Computed values

PBE gives SrWO4 (I41/a) (at 6 GPa) a theoretical energy band gap of 4.43 eV.
MACE-MPA-0 (machine-learned potential) predicts that wurtzite magnesium telluride (P6_3mc) has a C44 of 10.37 GPa, a Poisson's ratio (Hill) of 0.342, a longitudinal wave velocity of the polycrystalline aggregate of 3.720 km s⁻¹, an aggregate shear-wave velocity V_S of 1.821 km s⁻¹ and a Debye temperature (elastic) of 187.1 K.